Computed values

| formula | system | functional | remark | interlayer spacing between cation layers 7 and 8 (numbered from the surface with the higher vacuum level) [Å] |
|---|---|---|---|---|
| a free-standing (001) film of 8 cation layers cut from monoclinic (P21/c) Hf0.5Zr0.5O2 | Hf and Zr in alternate planes, bare | r2SCAN+rVV10 | not checked against measurements | 2.640 |